Simulation summary

* Sn3Si7 in Cm, no. 8, neutral Sn-site vacancy (site 3 of 3), 30-atom cell, Sn-rich: r2SCAN (remark: doubtful) formation enthalpy 3.21 eV
* diamond cubic Si in Fd-3m, no. 227, neutral vacancy, 32-atom cell, from the pure elements: WC (remark: doubtful: it includes the strain energy of another functional's geometry) formation enthalpy 3.67 eV [observed: Si (Fd-3m): vacancy formation energy 4 eV (single crystal, approximate value, deduced from VH4 complex concentration, quenching of hydrogen-doped samples)]
* ZnSb2O4 in P4_2/mbc, no. 135, neutral Li in an interstitial position, 28-atom cell, from the pure elements: SCAN (remark: doubtful: it includes the strain energy of another functional's geometry) formation enthalpy 0.67 eV
* HfZrS4 in P-3m1, neutral Hf interstitial, 24-atom cell, from the pure elements: MACE-MPA-0+D3(BJ) (machine-learned potential) formation enthalpy -2.52 eV
* Si4GeC3 in P-43m, neutral Ge-on-Si antisite, 32-atom cell, from the pure elements: PBEsol (remark: doubtful: it includes the strain energy of another functional's geometry) formation enthalpy 0.73 eV
* LaB6 in Pm-3m, no. 221, neutral native B interstitial, 28-atom cell, La-rich: r2SCAN formation enthalpy 5.09 eV
* ScAlN2 in Pmmm, neutral Sc vacancy, under +1.6% of biaxial strain in the (100) plane ({110} on the underlying cubic axes), 64-atom cell, from the pure elements: r²SCAN+D3(BJ) (remark: doubtful: it includes the strain energy of another functional's geometry) formation enthalpy 9.84 eV
* Zr3CN2 in P-3m1, no. 164, neutral C-on-N antisite, 24-atom cell, from the pure elements: PBEsol formation enthalpy 1.88 eV
* Ga6P5As in P3m1, no. 156, neutral Ga-on-P antisite (site 3 of 5), 36-atom cell, from the pure elements: MACE-MPA-0 (machine-learned potential) formation enthalpy 1.52 eV
* Pb3CdSSe3 in R3m, no. 160, neutral Pb-on-Cd antisite, 32-atom cell, from the pure elements: PBEsol formation enthalpy 0.01 eV
* Mo2S3Te in P3m1, no. 156, neutral S-site vacancy (site 3 of 3), 24-atom cell, from the pure elements: LDA (remark: doubtful: it includes the strain energy of another functional's geometry) formation enthalpy 3.65 eV
* SiGe5N8 in Pm, no. 6, neutral N-site vacancy (site 3 of 8), 28-atom cell, from the pure elements: PBE formation enthalpy 2.29 eV
* SnGe3SSe3 in R3m, no. 160, neutral Ge-site vacancy (next to 3 S and 3 Se), 32-atom cell, from the pure elements: TPSS (remark: doubtful: it includes the strain energy of another functional's geometry) formation enthalpy 0.56 eV
* Ta2TiC3 in Immm, no. 71, neutral H in an interstitial position, 30-atom cell, from the pure elements: optB88-vdW (remark: doubtful: it includes the strain energy of another functional's geometry) formation enthalpy 1.96 eV
* MnSe in P-3m1, no. 164, neutral Se-site vacancy, 36-atom cell, Se-rich: PBEsol formation enthalpy 3.14 eV
* Cs4PCl in Pmc21, neutral Cl-on-P antisite, 24-atom cell, from the pure elements: PET-OMat-S (machine-learned potential) formation enthalpy -2.45 eV